DFT results

B2BeO4 in Cc was studied in r2SCAN, at 300 K with vibrations, where its equilibrium volume at 300 K (r2SCAN + phonons) equals 7.18 Å3/atom. C3Mo2N2Ti3 in P63/mmc was studied in r2SCAN, at 300 K with vibrations, where its equilibrium volume at 300 K (r2SCAN + phonons) equals 9.99 Å3/atom. Bi2Na5Nd3O10 in P-1 was studied in r2SCAN+rVV10, at 300 K with vibrations, where its equilibrium volume at 300 K (r2SCAN + phonons) equals 15.29 Å3/atom. Within r2SCAN, at 300 K with vibrations, C2N7NbTa2Zr6 in P63mc is found to have an equilibrium volume at 300 K (r2SCAN + phonons) of 11.77 Å3/atom. Within r2SCAN, at 300 K with vibrations, Mg2N3Nb in Cc is found to have an equilibrium volume at 300 K (r2SCAN + phonons) of 10.66 Å3/atom. Within r2SCAN, at 300 K with vibrations, BiO4Tl in P21/c is found to have an equilibrium volume at 300 K (r2SCAN + phonons) of 14.36 Å3/atom.